* amorphous Ga-Zn-O with Ga:Zn = 1:1, Ga atom (bonded to 4 O at 1.84 to 1.86 Å), pristine structure from quench run 8: r2SCAN (remark: such values missed their lab check; a learned potential made the glass) ⁷¹Ga quadrupolar coupling constant C_Q 8.4 MHz, quadrupolar asymmetry parameter η$_Q$ 0.37